Simulation summary

* Ag$_8$Ru$_8$O$_{27}$ [P$\bar{1}$, #2]: r2SCAN meta-GGA (remark: the magnetic order is undecided) net moment 0.01 μB per atom
* Ag$_{23}$SnTcSb$_7$O$_{32}$ [C2, #5]: r2SCAN meta-GGA net moment 0.02 μB per atom